DFT results

1. Mg2SeTe(11-20) surface (space group #166), film thickness 10.0 Å: sX-LDA ionization potential (IP) 5.16 eV
2. Cs3O5Re (space group #63), neutral oxygen-site vacancy (site 2 of 3), 36-atom simulation cell: HSE06 mean outward NN displacement Δr around the defect 0.166 Å, displacement d_max of the most displaced host atom 0.450 Å
3. Pt2S2Se4Ti (space group #164), neutral antisite selenium on the sulfur sublattice, supercell size: 36 atoms, reference: pure elements: r2SCAN+D3(BJ) ΔE_f 0.30 eV
4. Al3RhSc3Si2(10-10) surface (space group #189), film thickness 11.4 Å: vdW-DF-cx work function 3.08 eV
5. As3B5Sb2(100) surface (space group #5), film thickness 3.9 Å: r2SCAN γ_surf 1.53 J/m2
6. SnTa3 (space group #223), copper substitutional on tin, 1-in-8 replacement: r2SCAN energy of substitution 1.50 eV
7. Fe5Mn (space group #1): r2SCAN-L density of states within about 0.4 eV of the Fermi energy 1.248 states/eV per atom
8. orthorhombic perovskite lanthanum gallate, erbium substitutional on lanthanum, 1-in-8 replacement: HSE06 calculated highest occupied to lowest unoccupied eigenvalue gap 5.505 eV, net μ_spin per cell 3 μ_B, largest atomic spin magnetic moment 2.960 μ_B
9. InV2 (space group #139): PET-OMAD-S (machine-learned potential) C44 88.07 GPa, Hill-averaged Poisson ratio 0.284, longitudinal wave speed c_L in a polycrystal 5.447 km/s, shear sound speed (polycrystalline) 2.991 km/s, Θ_D (elastic) 397.6 K
10. AgAuBaSe4Sn (space group #5), neutral tin-site vacancy, 32-atom simulation cell: HSE06 (remark: doubtful: the moment doesn't fit the electron count, so bands are partly filled on this k-mesh) calculated largest energy gap near the Fermi level 0.439 eV, calculated highest occupied to lowest unoccupied eigenvalue gap 0.000 eV, net μ_spin per cell 3.75 μ_B, largest atomic spin magnetic moment 0.450 μ_B
11. Ir2Pu (space group #227), tantalum substitutional on plutonium, 1-in-8 replacement: HSE06 density of states within about 0.4 eV of the Fermi energy 0.597 states/eV per atom, spin polarisation near the Fermi level 15.08 %, net μ_spin per cell 34.8 μ_B, largest atomic spin magnetic moment 4.843 μ_B
12. CoCu4Ni5(110) surface (space group #123), film thickness 5.2 Å: PBEsol work function 4.98 eV